Simulation summary

Calculations on a Ta substitutional on Ga in gallium arsenide (S = 1 center with charge 0, pseudo-Td symmetry) with PBEsol on HSE06 geometries yield a total spin population on the As atoms of 0.34 electrons, a total spin population on the Ga atoms of 0.34 electrons and a total spin population on the Ta atoms of 1.32 electrons.